Calculations on the tantalum nickel selenide Ta2Ni3Se8 (No. 55) with r2SCAN yield a ΔH_f of -0.69 eV/atom.

With r2SCAN+rVV10, we obtain for the cesium cerium manganese selenide CsCeMnSe3 (No. 63) a ΔH_f of -1.68 eV/atom.